Calculated properties

According to r²SCAN+rVV10, NF3 adsorbed on hydroxylated rutile SnO2(110), with 4.7 terminal OH and 4.7 bridging OH per nm² (coverage 0.78 per nm², intact) has a shortest nonbonded distance from adsorbate N to surface O of 2.88 Å and a largest change in F-N bond length on adsorption of 0.009 Å.